layered hexagonal (held flat) Al0.67Sc0.33N with Lu on 4.17% of the cation sites, stress-free, one quasi-random Al30Sc16Lu2N48 cell by DFT-LDA (remark: not checked against measurements) → lattice constant a 3.429 angstrom, unit-cell dimension along the c axis 4.266 angstrom
MgAl2O4 spinel, point defect Na_Mg by r2SCAN meta-GGA → number of unpaired electrons per defect of charge 0 1, number of unpaired electrons per defect of charge -1 0.0
aqueous [Ce(SO4)(H2O)7]⁺, dodecahedral, doublet, ligand bound by 1 sulfuryl O; ligand, in any protonation state: sulfate by B3LYP-D4/C-PCM with no outer waters → maximum harmonic frequency ω_max 3840 cm⁻¹
Si28B24N54C8H10 model of amorphous SiBCN with 8 at.% hydrogen, reaction B-N + H2O → B-OH + H-N of one molecule with one B-N bond, at one 1.45 Å bond picked for a low transition state, with the attacked B bonded to 3 N, and the leaving N to 1 H and 2 B at angles of 104° and 118° to the bond by PBE0-D3(BJ) on r2SCAN+rVV10 geometries (remark: barely checked against measurements; the glass is a bond-switching model; this glass's gap and easiest reactions may be those of defects; probably about 0.2 eV too low, to judge by coupled cluster on molecules; the attacked bond doesn't fully break) → ΔE‡ (relative to the separated gas molecule and glass) -0.25 eV